Computed values

Crystal	Case	Method	Remark	Result
Cu adatom on suspended graphene with a double vacancy in which 4 of the edge carbons are substituted by O	where it lands	r²SCAN+rVV10	this method missed its lab check	magnitude of z relative to the sheet midplane 2.14 angstrom
gas-phase ion-pair formation e⁻ + BMeI2 → BMeI⁺ + I⁻ + e⁻	-	r²SCAN-D4//ωB97X-D3(BJ)	not checked against measurements	minimum energy thermochemically required for the reaction at 0 K 6.99 eV
reaction Zn(hfac)* → Zn* + hfac* on Ir(111)	hfac: hexafluoroacetylacetonate	r²SCAN+rVV10//rev-vdW-DF2	the same calculation in rev-vdW-DF2 missed its lab check	reaction barrier measured from the adsorbed reactant 0.58 eV
aqueous wet-etch step in which water breaks the Si-F bond of the post-halogen-etch silicon model cluster Si(SiH3)3-F	6 further explicit waters, in pure water, associative path	ωB97M-V/SMD//B3LYP-D4	this method missed its lab check	overall free-energy barrier ΔG‡ (25 °C, largest climb from the reactants or any earlier minimum) 62.3 kJ mol⁻¹; log10 of the reaction rate per bond in 1/s from the Eyring equation for pure water at 25 °C 1.9
the gas-phase reaction Ta(NtBu)F3 → Ta(NtBu)F2 + F	-	CCSD(T)//PBE0-D3(BJ)	-	ΔH_diss(298 K) of the bond 624.4 kJ mol⁻¹
4H-silicon carbide	Cl_C-F_i, in its lowest form at each charge	HSE06	not checked against measurements	algebraically smallest eigenvalue of P_ij, the elastic dipole tensor, in the 0 charge state (positive if the crystal expands) 23.6 eV; intermediate eigenvalue of the elastic dipole tensor in charge state 0 (positive for lattice expansion) 28.5 eV; maximum eigenvalue of the elastic dipole tensor P_ij for q = 0 (positive = expansive) 33.5 eV
reaction Rh(Me-amd)(CO)2* → Rh(Me-amd)(CO)* + CO* on Al/Rh-terminated RhAl(110)	Me-amd: N,N'-dimethylacetamidinate	harmonic transition-state theory on optB88-vdW//rev-vdW-DF2	the same calculation in rev-vdW-DF2 missed its lab check on barriers	log₁₀ of the forward rate constant k_f (s⁻¹) at 200 °C 8.0; log₁₀ of the forward rate constant k_f (s⁻¹) at 300 °C 9.0; log₁₀ of the forward rate constant k_f (s⁻¹) at 400 °C 9.7; log₁₀(k_−1/s⁻¹), reverse step, per site with θ = 1 for each reacting adsorbate, T = 300 °C 3.1; log10 of the probability of reaction per surface impingement from the gas at 300 °C 0.0
isolated system of one neutral germanium atom and one neutral cadmium atom	lowest electronic state found, the interaction energy over the bare nuclei's repulsion	scalar-relativistic r²SCAN	not checked against measurements	V(r)/[Z₁Z₂e²/(4πε₀r)] at a separation of 1.4 Å 0.00176; V(r)/[Z₁Z₂e²/(4πε₀r)] at a separation of 1.5 Å 0.00121; V(r)/[Z₁Z₂e²/(4πε₀r)] at a separation of 1.6 Å 0.000819; V(r)/[Z₁Z₂e²/(4πε₀r)] at a separation of 1.8 Å 0.000341; V(r)/[Z₁Z₂e²/(4πε₀r)] at a separation of 2 Å 9.36e-05; V(r)/[Z₁Z₂e²/(4πε₀r)] at a separation of 2.2 Å -3.09e-05